First-principles data

[PBEsol] rhombohedral SnGe [R3m], neutral vacant tin site (site 5 of 7), 42-atom supercell: density of states within about 0.4 eV of the Fermi energy = 0.237 states/eV per atom
[r2SCAN+SOC] trigonal Sc9Ga3O2 [P-3m1], lead-for-gallium substitution (site 2 of 2), 1/6 substitution: density of states within about 0.4 eV of the Fermi energy = 0.866 states/eV per atom
[SevenNet-0 (machine-learned potential)] tetragonal ScFeGe [I4/mmm], zinc-for-germanium substitution, 1/10 substitution (remark: doubtful: it relaxed to a cell whose proportions differ from the given one's by over 8%): ΔE_sub = 0.99 eV
[PBEsol] tetragonal AuAg5Te8 [I-4], neutral vacant silver site (next to 4 Te), 28 atoms per supercell, pure elements as reference: formation enthalpy = 0.23 eV
[HSE06] monoclinic InGa4NAs4 [Cm], (010) face, film thickness 7.8 Å: E_vac − E_VBM = 5.47 eV
[HSE06+D3(BJ)] orthorhombic WCl3Br [Immm], neutral chlorine-on-bromine antisite, 30-atom supercell (remark: doubtful): calculated largest gap near E_F = 1.106 eV
[LDA] Ti3Co [Cmcm]: density of states within about 0.4 eV of the Fermi energy = 1.316 states/eV per atom
[LDA] Zr3Ir2PdAl3, (10-10)-oriented slab, approximately 12 Å thick, indexed in the ordered unit cell, with Ti on the outermost Zr sites: calculated band gap E_g = 0.00 eV
[v2-sregTM] TaNbAu [Ima2]: calculated band gap E_g = 0.00 eV
[r2SCAN] Na2ZnGeO4 [Pc], neutral O interstitial, 32-atom cell, from the pure elements: formation enthalpy = 1.52 eV
[PBEsol] tetragonal MoNi8 [I4/mmm], (100) face, film thickness 14.9 Å: calculated band gap E_g = 0.00 eV
[vdW-DF-cx] monoclinic SrIrZnO5 [C2/c]: density of states within about 0.4 eV of the Fermi energy = 0.620 states/eV per atom, near-E_F spin polarization = -4.42 %, largest local spin magnetic moment μ_spin = 0.711 μ_B
[PBEsol] monoclinic InVO4 [C2/m], Hf substituting for V (site 1 of 2), 1 in 4 (remark: doubtful: it relaxed to a cell whose proportions differ from the given one's by over 8%): calculated largest gap near E_F = 2.746 eV, calculated HOMO-LUMO energy gap ΔE_HL = 0.245 eV
[r2SCAN] orthorhombic W2MoVO8 [Cmm2], (010) face, film thickness 6.8 Å: net magnetic moment μ = 0.08 μB per atom
[r2SCAN] orthorhombic BaAg2SiSe2Te2 [Fmm2]: calculated smallest valence-to-conduction band gap at the same k-point = 0.968 eV
[r2SCAN+SOC] orthorhombic HfZr3 [Pmm2], neutral zirconium self-interstitial, supercell size: 32 atoms, chemical potential limit: Zr-rich (remark: doubtful: it includes the strain energy of another functional's geometry): formation enthalpy = 3.10 eV
[r2SCAN] orthorhombic Fr4RbBr5 [Immm], (001) face, film thickness 12.8 Å: γ_surf = 0.19 J/m2
[SCAN] Y5Ge3 [P63/mcm], Li substituting for Ge, 16.7% Li: density of states within about 0.4 eV of the Fermi energy = 0.747 states/eV per atom
[vdW-DF2] cubic Au4In7Bi [P-43m]: density of states within about 0.4 eV of the Fermi energy = 0.341 states/eV per atom
[HSE06] Hf4Zr3Ti [Pmn21], (010) surface, 12.6 Å film: vacuum work function = 3.08 eV
[r2SCAN] orthorhombic MnCo5Ni4 [Pmmm] (remark: doubtful): atomic volume = 11.0 Å3/atom
[HSE06] orthorhombic ErSeO3Cl [Pnma], (010) face, film thickness 6.9 Å: largest local spin magnetic moment μ_spin = 2.957 μ_B
[HISS] monoclinic K2Mn3S4 [P2/c] (remark: not the ground state): calculated largest gap near E_F = 3.058 eV, calculated HOMO-LUMO energy gap ΔE_HL = 3.058 eV, largest local spin magnetic moment μ_spin = 4.512 μ_B
[r2SCAN] trigonal CaMg2S3 [P-3m1], (11-20) face, film thickness 9.4 Å: calculated band gap E_g = 2.45 eV